First-principles data

According to r2SCAN+rVV10, the reaction SiH4(g) → SiH3* + H* (dissociative adsorption) at the two atoms of the upper terrace's last dimer (bare Si and bare Si) on otherwise H-covered Si(001)-(2×1) with SB steps (rebonded) (surface cell area 4.73 nm²) (remark: not checked against measurements) has an adsorption energy before reaction (negative if bound) of -0.23 eV and a reaction energy (from the separated reactants to the product) of -2.25 eV.